Calculated properties

GaAl2InO6 (Cm), -1% biaxial strain in the (001) plane / DFT (PBEsol) / theoretical minimum direct energy gap: 2.168 eV
ReO3-type ScF3 / DFT (PBE) / Voigt–Reuss–Hill shear modulus: 42.61 GPa / VRH Young's modulus: 110.8 GPa / single-crystal elastic constant C11: 239.3 GPa / single-crystal elastic constant C12: 18.62 GPa / single-crystal elastic constant C44: 19.66 GPa